Calculated properties

vacant O site in amorphous In–Ga oxide (In:Ga = 1:2), 180-atom model no. 8 by HSE06 (relaxed in HSE06) + transition-state theory with r2SCAN prefactors (remark: a learned potential made the glass; not checked against measurements; corrected for the glass's own relaxation; a lower path may be missing) => log10 of the effective defect diffusivity in cm²/s at 100 °C, Fermi level at the conduction band minimum, including trapping at charge 0 -28.0, log10 of the effective defect diffusivity in cm²/s at 200 °C, Fermi level at the conduction band minimum, including trapping at charge 0 -22.1, log10 of the effective defect diffusivity in cm²/s at 300 °C, Fermi level at the conduction band minimum, including trapping at charge 0 -18.2, log10 of the effective defect diffusivity in cm²/s at 400 °C, Fermi level at the conduction band minimum, including trapping at charge 0 -15.5
an O vacancy in amorphous In-Ga-Zn oxide (In:Ga:Zn = 1:1:4), 156-atom sample no. 1 by HSE06 + transition-state theory with r2SCAN prefactors (remark: a learned potential made the glass; not checked against measurements) => log D (base 10, D in cm²/s) for the +2 charge state at 100 °C -24.2, log D (base 10, D in cm²/s) for the +2 charge state at 200 °C -19.4, log D (base 10, D in cm²/s) for the +2 charge state at 300 °C -16.3, log D (base 10, D in cm²/s) for the +2 charge state at 400 °C -14.1
an O vacancy in amorphous In-Ga-Zn oxide (In:Ga:Zn = 3:1:2), 168-atom sample no. 3 by HSE06 + transition-state theory with r2SCAN prefactors (remark: a learned potential made the glass; not checked against measurements; corrected for the glass's own relaxation) => log10 of the effective defect diffusivity in cm²/s at 100 °C, Fermi level at the conduction band minimum, including trapping at charge 0 -20.4, log10 of the effective defect diffusivity in cm²/s at 200 °C, Fermi level at the conduction band minimum, including trapping at charge 0 -16.3, log10 of the effective defect diffusivity in cm²/s at 400 °C, Fermi level at the conduction band minimum, including trapping at charge 0 -11.8
vacant O site in amorphous In–Ga oxide (In:Ga = 1:5), sample average by HSE06 + transition-state theory with r2SCAN prefactors (remark: a learned potential made the glass; not checked against measurements) => log10 of the effective defect diffusivity in cm²/s at 100 °C, Fermi level at the conduction band minimum, including trapping at charge 0 -24.6, log10 of the effective defect diffusivity in cm²/s at 200 °C, Fermi level at the conduction band minimum, including trapping at charge 0 -19.7, log10 of the effective defect diffusivity in cm²/s at 300 °C, Fermi level at the conduction band minimum, including trapping at charge 0 -16.5, log10 of the effective defect diffusivity in cm²/s at 400 °C, Fermi level at the conduction band minimum, including trapping at charge 0 -14.2
vacant O site in amorphous Ga–Zn oxide (Ga:Zn = 1:1), 162-atom model no. 3 by HISS + transition-state theory with r2SCAN prefactors (remark: a learned potential made the glass; not checked against measurements) => log10 of the effective defect diffusivity in cm²/s at 100 °C, Fermi level at the conduction band minimum, including trapping at charge 0 -37.3, log10 of the effective defect diffusivity in cm²/s at 200 °C, Fermi level at the conduction band minimum, including trapping at charge 0 -29.2, log10 of the effective defect diffusivity in cm²/s at 300 °C, Fermi level at the conduction band minimum, including trapping at charge 0 -24.0, log10 of the effective defect diffusivity in cm²/s at 400 °C, Fermi level at the conduction band minimum, including trapping at charge 0 -20.4
oxygen vacancy in 2:1:1 amorphous In-Ga-Zn oxide (In:Ga:Zn cation ratio), 171-atom model no. 2 by r2SCAN + transition-state theory (remark: a learned potential made the glass; not checked against measurements; corrected for the glass's own relaxation) => log D (base 10, D in cm²/s) for the +2 charge state at 100 °C -17.7, log D (base 10, D in cm²/s) for the +2 charge state at 200 °C -14.4, log D (base 10, D in cm²/s) for the +2 charge state at 300 °C -12.2, log D (base 10, D in cm²/s) for the +2 charge state at 400 °C -10.8
an O vacancy in amorphous InGaZnO4 (cooled at 270 K/ps), 168-atom sample no. 2 by HSE06 + transition-state theory with r2SCAN prefactors (remark: a learned potential made the glass; not checked against measurements; corrected for the glass's own relaxation) => log10 of the effective defect diffusivity in cm²/s at 100 °C, Fermi level at the conduction band minimum, including trapping at charge 0 -20.6, log10 of the effective defect diffusivity in cm²/s at 200 °C, Fermi level at the conduction band minimum, including trapping at charge 0 -15.9, log10 of the effective defect diffusivity in cm²/s at 300 °C, Fermi level at the conduction band minimum, including trapping at charge 0 -13.0, log10 of the effective defect diffusivity in cm²/s at 400 °C, Fermi level at the conduction band minimum, including trapping at charge 0 -11.1
oxygen vacancy in 2:1:2 amorphous In-Ga-Zn oxide (In:Ga:Zn cation ratio), 161-atom model no. 1 by HSE06 + transition-state theory with r2SCAN prefactors (remark: a learned potential made the glass; not checked against measurements; corrected for the glass's own relaxation) => log D (base 10, D in cm²/s) for the +2 charge state at 100 °C -18.7, log D (base 10, D in cm²/s) for the +2 charge state at 200 °C -15.2, log D (base 10, D in cm²/s) for the +2 charge state at 300 °C -13.0, log D (base 10, D in cm²/s) for the +2 charge state at 400 °C -11.4
H interstitial in amorphous In-Zn-O (In:Zn = 2:1), 168-atom model no. 7 by HSE06 (relaxed in HSE06) + transition-state theory with r2SCAN prefactors (remark: a learned potential made the glass; the activation energy is too high, to judge by measurements) => log D (base 10, D in cm²/s) for the +1 charge state at 100 °C -18.5, log D (base 10, D in cm²/s) for the +1 charge state at 200 °C -15.1, log D (base 10, D in cm²/s) for the +1 charge state at 300 °C -12.8, log D (base 10, D in cm²/s) for the +1 charge state at 400 °C -11.1
vacant O site in amorphous Ga–Zn oxide (Ga:Zn = 2:1), 168-atom model no. 4 by HISS + transition-state theory with r2SCAN prefactors (remark: a learned potential made the glass; not checked against measurements) => log D (base 10, D in cm²/s) for the +2 charge state at 100 °C -21.8, log D (base 10, D in cm²/s) for the +2 charge state at 200 °C -17.5, log D (base 10, D in cm²/s) for the +2 charge state at 300 °C -14.8, log D (base 10, D in cm²/s) for the +2 charge state at 400 °C -12.8
interstitial H in amorphous In-Ga oxide (In:Ga = 1:1), 180-atom sample no. 1 by HISS + transition-state theory with r2SCAN prefactors (remark: a learned potential made the glass; the activation energy is too high, to judge by measurements; the highest saddle's energy is only estimated) => log D (base 10, D in cm²/s) for the +1 charge state at 100 °C -23.4, log D (base 10, D in cm²/s) for the +1 charge state at 200 °C -18.6, log D (base 10, D in cm²/s) for the +1 charge state at 300 °C -15.5, log D (base 10, D in cm²/s) for the +1 charge state at 400 °C -13.3
an O vacancy in amorphous In-Ga-Zn oxide (In:Ga:Zn = 5:1:3), 168-atom sample no. 1 by HSE06 + transition-state theory with r2SCAN prefactors (remark: a learned potential made the glass; not checked against measurements; a lower path may be missing) => log D (base 10, D in cm²/s) for the +2 charge state at 100 °C -19.2, log D (base 10, D in cm²/s) for the +2 charge state at 200 °C -15.8, log D (base 10, D in cm²/s) for the +2 charge state at 300 °C -13.5, log D (base 10, D in cm²/s) for the +2 charge state at 400 °C -12.0